At the r2SCAN+rVV10 level, CuLa2CsSeS3 (Cmcm) shows an average volume per atom of 27.6 Å³ per atom. According to r2SCAN, Ti2VCo3 (P4/mmm) has an average volume per atom of 12.9 Å³ per atom. According to r2SCAN, Mn2Sc (Cmcm) has an average volume per atom of 16.7 Å³ per atom. At the r2SCAN level, MgRhPd2B (P4/mmm) shows an average volume per atom of 14.0 Å³ per atom. According to r2SCAN, Li4TeS (P4/mmm) has an average volume per atom of 19.0 Å³ per atom. At the r2SCAN level, ThMgN2 (Pnma) shows an average volume per atom of 13.9 Å³ per atom. According to r2SCAN+rVV10, Y6Sb3AsS2 (C2/m) has an average volume per atom of 25.7 Å³ per atom. At the r2SCAN+rVV10 level, Ga2HgTe3S (P1) shows an average volume per atom of 29.5 Å³ per atom.